Calculated properties

Within DFT (PBEsol), lanthanum yttrium oxide in Imma is found to have a relative energy E_rel (reference: Pnma structure) of 34.38 meV/atom.
hafnium monosilicide in Fm-3m was studied in r2SCAN+rVV10 (remark: doubtful: it includes the strain energy of another functional's geometry), where its relative energy E_rel (reference: Pnma structure) equals 267.5 meV/atom.
Within HSE06 hybrid DFT, tungsten phosphide in P6_3/mmc (started as wurtzite) (remark: doubtful: it includes the strain energy of another functional's geometry) is found to have a relative energy E_rel (reference: Pnma structure) of 768.8 meV/atom.
AgTlTe in Cmcm was studied in DFT-LDA (remark: doubtful: it includes the strain energy of another functional's geometry), where its relative energy E_rel (reference: Pnma structure) equals 9.30 meV/atom.